{"compound": "dried a-SiO₂ slab with a free OH coverage of 1.4 nm⁻² and strained Si exposed at the surface", "system": "surface O atom (bonded to 2 Si, and to Zr of the adsorbate; 1.4 Å below the adsorbate-free surface's top heavy atom) beside reacted Zr(NEtMe)4 (split into C9H24N3Zr (on O and Si) and C3H8N (on Si)), at a coverage of 0.69/nm²", "method": "r2SCAN on r2SCAN+rVV10 geometries", "remark": "one small patch, and a learned potential made the glass; the surface is metastable, as it has a lower form; other products may be lower", "Bader charge of O (ground state) [e]": -1.62, "Bader charge of O (with the core hole, counting its charge) [e]": -0.94}
{"compound": "clean α-Al₂O₃(0001)", "system": "surface O atom (bonded to H and 3 Al; 0.1 Å below the adsorbate-free surface's top heavy atom) beside reacted HI (split into I (on Al) and H (on O)), at a coverage of 0.73/nm²", "method": "r2SCAN on r2SCAN+rVV10 geometries", "remark": "other products may be lower", "Bader charge of O (ground state) [e]": -1.53, "Bader charge of O (with the core hole, counting its charge) [e]": -0.97}
{"compound": "0.25 ML O(hcp)/Ru(0001)-(2×2)", "system": "O atom (in CO; bonded to C) of reacted Cr(CO)6 (split into C5CrO5 (on Ru) and CO (on Ru)), at a coverage of 0.99/nm²", "method": "r2SCAN on r2SCAN+rVV10 geometries", "remark": "other products may be lower", "Bader charge of O (ground state) [e]": -1.13, "Bader charge of O (with the core hole, counting its charge) [e]": -0.72, "adsorbate's gain of Bader electrons with the core hole (which overstates the charge transfer)": 0.97}
{"compound": "baddeleyite-type HfO₂", "system": "Ru incorporated on the Hf sublattice, charge state -2", "method": "r²SCAN", "Bader charge of O (one atom 2.0 Å from the defect's centre) [e]": -1.21, "Bader charge of O (mean over 2 atoms 2.1 Å from the defect's centre) [e]": -1.22, "Bader charge of O (one atom 2.2 Å from the defect's centre) [e]": -1.29, "Bader charge of O (mean over 2 atoms 2.3 Å from the defect's centre) [e]": -1.31, "Bader charge of O (one atom 2.9 Å from the defect's centre) [e]": -1.30, "Bader charge of Hf (one atom 3.0 Å from the defect's centre) [e]": 2.62}
{"compound": "(0001) surface of β-Si₃N₄ with NH₂ and NH coverages of 6.0 and 6.0 nm⁻²", "system": "O atom (in C5H7O2, which has no bond to the surface; bonded to C; accepting 3 H bonds from N; one of 2 alike) of reacted acetylacetone (enol) (split into C5H7O2 (with no bond to the surface) and H (on N)), at a coverage of 0.67/nm²", "method": "r2SCAN on r2SCAN+rVV10 geometries", "remark": "other products may be lower", "Bader charge of O (ground state) [e]": -1.24, "Bader charge of O (with the core hole, counting its charge) [e]": -0.74, "adsorbate's gain of Bader electrons with the core hole (which overstates the charge transfer)": 0.11}
{"compound": "bare amorphous InGaZnO₄ substrate", "system": "surface O atom (bonded to Ga, and to Ta of the adsorbate; 0.4 Å above the adsorbate-free surface's top heavy atom) beside intact adsorbed Ta(NMe2)5, at a coverage of 0.86/nm²", "method": "r2SCAN on r2SCAN+rVV10 geometries", "remark": "one small patch, and a learned potential made the glass; partly dissociated, with a bond stretched by over 18%; at best metastable, as a reacted form is lower; a bond of the surface opens", "Bader charge of O (ground state) [e]": -1.22, "Bader charge of O (with the core hole, counting its charge) [e]": -0.74}
{"compound": "hydroxylated monoclinic ZrO2(-111), with 4.5 bridging OH per nm²", "system": "surface O atom (bonded to 3 Zr, and to Zr of the adsorbate; 0.7 Å below the adsorbate-free surface's top heavy atom) beside the adsorbed product of the step (O)2Zr(C5H5)(NMe2)* + H2O → (O)2Zr(C5H5)(OH)* + HNMe2 (earlier: ZrCp(NMe2)3 binds at O-H and loses NMe2 as HNMe2, then the grafted group loses NMe2 as HNMe2 to another O-H), coverage 0.75 per nm²", "method": "r2SCAN on r2SCAN+rVV10 geometries", "remark": "the product may have lower forms", "Bader charge of O (ground state) [e]": -1.35, "Bader charge of O (with the core hole, counting its charge) [e]": -0.84}
{"compound": "hydroxylated β-Ga2O3(010), with 5.8 terminal OH and 5.8 bridging OH per nm²", "system": "surface O atom (bonded to H and Ga, and to Ga of the adsorbate; donating an H bond to O; 0.4 Å below the adsorbate-free surface's top heavy atom; one of 2 alike) beside the adsorbed product of the step (O)2GaEt* + H2O → (O)2Ga(OH)* + C2H6 (earlier: GaEt3 binds at O-H and loses Et as C2H6, then the grafted group loses Et as C2H6 to another O-H), coverage 0.73 per nm²", "method": "r2SCAN on r2SCAN+rVV10 geometries", "remark": "the product may have lower forms", "Bader charge of O (ground state) [e]": -1.30, "Bader charge of O (with the core hole, counting its charge) [e]": -0.86}